Simulation summary

* 4H-silicon carbide, Cr substitutional on Si (Cr$_\text{Si}$), 4H polytype, charge +1, spin 1/2, on the hexagonal site of Si, about C1 symmetry, nucleus: Si with 4 C at 1.87 to 1.91 Å, 3.1 Å from the atom with the most spin, the lower in isotropic coupling's size of 2 such: r2SCAN on HSE06 geometries net unpaired spin inside the atomic Voronoi polyhedron 0.005 electrons
* silicon-I, complex formed by In on a lattice site and a lattice vacancy (In$_\text{Si}$–V$_\text{Si}$), charge -1, spin 1, about D3d symmetry, nucleus: In with 6 Si at 2.83 to 2.85 Å, part of the defect, 2.83 Å from the atom with the most spin: PBEsol on HSE06 geometries net unpaired spin inside the atomic Voronoi polyhedron 0.023 electrons
* zincblende indium phosphide [F$\bar{4}$3m, cubic], In vacancy (V$_\text{In}$), charge -1, spin 1, about C2v symmetry, nucleus: P with 4 In at 2.56 to 2.57 Å, 4.08 Å from the atom with the most spin, mean of 2 alike: r2SCAN on HSE06 geometries (remark: a lower, rearranged state exists; the ground state is unsure) net unpaired spin inside the atomic Voronoi polyhedron 0.043 electrons
* monoclinic hafnia [P2$_1$/c, monoclinic], Cr substitutional on Hf (Cr$_\text{Hf}$), charge +2, spin 1, about C1 symmetry, nucleus: Hf with 7 O at 2.03 to 2.24 Å, 3.08 Å from the atom with the most spin: r2SCAN on HSE06 geometries (remark: a lower, rearranged state exists) net unpaired spin inside the atomic Voronoi polyhedron 0.006 electrons
* zinc-blende SiGe [F-43m], vacancy of Ge next to interstitial F, an ordered alloy, charge -2, spin 1/2, about Cs symmetry, nucleus: Ge with 4 Si at 2.40 to 2.43 Å, 4.13 Å from the atom with the most spin, mean of 2 alike: DFT-HSE06 net unpaired spin inside the atomic Voronoi polyhedron 0.027 electrons, site-projected net spin of s character (PAW sphere) 0.003 electrons, PAW-sphere p spin population of the atom 0.013 electrons, d-orbital spin population in the atom's PAW sphere 0.001 electrons
* α-quartz silica [P3$_2$21, trigonal], complex formed by a C substitutional on Si and a Cu interstitial defect (C$_\text{Si}$–Cu$_\text{i}$), charge +2, spin 1/2, about C1 symmetry, nucleus: Si with 4 O at 1.59 to 1.68 Å and 1 Cu at 2.61 Å, 2.61 Å from the atom with the most spin: PBEsol on HSE06 geometries net unpaired spin inside the atomic Voronoi polyhedron 0.000 electrons
* β-silicon nitride, complex formed by an Al substitutional on Si and a C substitutional on N (Al$_\text{Si}$–C$_\text{N}$), charge +1, spin 1/2, on the N site with 3 Si at a mean 1.73 Å, about C1 symmetry, nucleus: Si with 3 N at 1.71 to 1.73 Å and 1 C at 1.93 Å, 1.93 Å from the atom with the most spin, the lower in isotropic coupling's size of 2 such: r2SCAN on HSE06 geometries net unpaired spin inside the atomic Voronoi polyhedron 0.005 electrons
* bixbyite indium(III) oxide, N interstitial defect (N$_\text{i}$), charge +1, spin 1, about C1 symmetry, nucleus: O with 4 In at 2.17 to 2.23 Å, 2.72 Å from the atom with the most spin: r2SCAN on HSE06 geometries net unpaired spin inside the atomic Voronoi polyhedron 0.036 electrons
* zircon-type hafnium silicate, H interstitial defect (H$_\text{i}$), charge 0, spin 1/2, about C2 symmetry, nucleus: Hf with 8 O at 2.11 to 2.26 Å, 3.23 Å from the atom with the most spin, mean of 2 alike: PBEsol on HSE06 geometries (remark: this charge is never the stable one) net unpaired spin inside the atomic Voronoi polyhedron 0.004 electrons
* IGZO [P2/m, monoclinic], Se substitutional on O (Se$_\text{O}$), Ga and Zn ordered in rows, charge +1, spin 1/2, on the O site with 2 Ga and 2 Zn at a mean 2.03 Å, about Cs symmetry, nucleus: Se with 2 Ga at 2.33 Å and 2 Zn at 2.35 to 2.51 Å, part of the defect and with the most spin: DD-PBE0 on HSE06 geometries (remark: this charge is never the stable one) net unpaired spin inside the atomic Voronoi polyhedron 0.559 electrons
* Si2N2O [Cmc21], vacancy of O, charge +1, spin 1/2, about Cs symmetry, nucleus: Si with 3 N at 1.69 to 1.70 Å, with the most spin, mean of 2 alike: DD-PBE0 on HSE06 geometries (remark: this charge is never the stable one) net unpaired spin inside the atomic Voronoi polyhedron 0.311 electrons
* ordered Hf$_{0.5}$Zr$_{0.5}$O$_2$ [Pc, monoclinic], Ti substitutional on Hf (Ti$_\text{Hf}$), polar orthorhombic phase, Hf and Zr in alternate (001) planes, charge -2, spin 1, about C1 symmetry, nucleus: Ti with 7 O at 2.15 to 2.41 Å, part of the defect and with the most spin: PBEsol on HSE06 geometries net unpaired spin inside the atomic Voronoi polyhedron 1.390 electrons
* C [Fd-3m], Cl on C's site, charge -2, spin 1/2, about Cs symmetry, nucleus: C with 4 C at 1.53 to 1.54 Å, 3.73 Å from the atom with the most spin, mean of 2 alike: r2SCAN on HSE06 geometries net unpaired spin inside the atomic Voronoi polyhedron 0.011 electrons
* monoclinic zirconium dioxide, complex formed by a F substitutional on O and an O vacancy (F$_\text{O}$–V$_\text{O}$), charge 0, spin 1/2, on the O site with 4 Zr at a mean 2.21 Å and the O site with 3 Zr at a mean 2.09 Å, about C1 symmetry, nucleus: Zr with 5 O at 2.11 to 2.23 Å and 1 F at 2.23 Å, with the most spin: PBEsol on HSE06 geometries net unpaired spin inside the atomic Voronoi polyhedron 0.321 electrons